Crystal; Symmetry; Theory; Excess of the smallest direct bandgap over the fundamental bandgap at the DD-r2SCANH level [eV]
F16 Ge3 Mo1 O2 Te3; C2; DD-r2SCANH with spin-orbit coupling; 0.01
ScInI6; R3; DD-r2SCANH with spin-orbit coupling; 0.06
In1 Mo1 Nb1 O7; P21/m; DD-r2SCANH with spin-orbit coupling; 0.19
3R-copper aluminum oxide; -; DD-r2SCANH with spin-orbit coupling; 0.51
As2 Ca1 Sn1; I-42d; DD-r2SCANH with spin-orbit coupling; 0.00
Ba2 Bi1 Li1 Se1; P63/mmc; DD-r2SCANH with spin-orbit coupling; 0.69
YCdPSe; P3m1; DD-r2SCANH with spin-orbit coupling; 0.71
As2 O9 Zr2; Cmcm; DD-r2SCANH with spin-orbit coupling; 0.07